YV$_{6}$Sn$_{6}$ (space group P6/mmm), indium atom occupying a tin lattice site (6-fold site), dopant: In, 5.56%; PBEsol; DOS near E$_{F}$ (about ±0.4 eV) 0.653 states/eV per atom